Simulation summary

Mo (110) surface, no adsorbates, etch step CH3F(g) → CH3 (on 3 Mo) + F (on 3 Mo) (CH3F breaking its C-F bond), 1.12 nm² supercell | RPBE//r2SCAN+rVV10 (remark: not checked against measurements) | reaction energy relative to the separated reactants -1.76 eV
*CH3CHCHCH2 → *CH2CHCHCH2 + *H over Ru(10-11) | rev-vdW-DF2 (remark: not checked against measurements) | reaction energy with each species adsorbed separately -0.47 eV
α-cristobalite SiO2(101) with 4.9 single silanols per nm², reaction O-SiH2I* + H → O-SiHI* + H2 (hydrogen abstraction by a radical; following O-H* + SiH2I2 → O-SiH2I* + HI; the grafted Si is bonded to one O of the surface), 1.63 nm² cell | RPBE//r2SCAN+rVV10 (remark: not checked against measurements) | final-state energy with the by-product desorbed, referenced to the isolated reactants -0.86 eV | E(adsorbed products before desorption) − E(separated reactants) -0.84 eV | energy required to desorb the gaseous product -0.02 eV